α-cristobalite SiO2(101) with 4.9 Q³ silanols/nm², C atom (in a molecule with no bond to the surface; bonded to 3 H and C; one of 3 alike) of intact adsorbed B(OEt)3, adsorbed at an areal density of 0.61/nm²; r²SCAN on r²SCAN+rVV10 geometries; initial-state Bader charge of C (no core hole) 0.02 e; atoms-in-molecules (AIM) charge on C with the core vacancy present and its charge counted -1.13 e; adsorbate's uptake of Bader electrons in response to core ionisation (overstates the charge transfer) 0.05; full span of initial-state C 1s XPS shifts within the set of like atoms (highest − lowest) 0.09 eV